Calculated properties

r2SCAN+rVV10 predicts that InSbSi$_{2}$Te$_{6}$(0001) (P312) has a VBM depth below vacuum of 5.22 eV.

PBEsol predicts that ThB12 (Fm-3m) has a G of 215 GPa and an elastic modulus of 496 GPa.

r2SCAN+rVV10 gives CsNdS$_{2}$ (P6$_{3}$/mmc) a cell volume per atom of 30.8 Å3/atom.

r2SCAN gives Mg$_{2}$Zr$_{5}$O$_{12}$ (P1) a total magnetic moment per atom of 0.00 Bohr magnetons per atom.

r2SCAN gives δ′-SrSiO$_{3}$ a calculated E$_{gap}$ of 5.48 eV.

r2SCAN gives Ti$_{6}$PtAu(100) (Pm-3) (remark: on the Ti2Au side of (100), with the saddle 0.36 eV below the gas) a ΔE‡_diss from H$_{2}$(g) (r²SCAN) of 0 eV.

r2SCANh predicts that LaIn$_{7}$Al$_{24}$P$_{32}$ (P-43m) has a total magnetic moment per atom of 0.00 Bohr magnetons per atom.

r2SCAN+rVV10 gives CuCoS2 (R3m) a formation energy per atom of -0.41 eV per atom.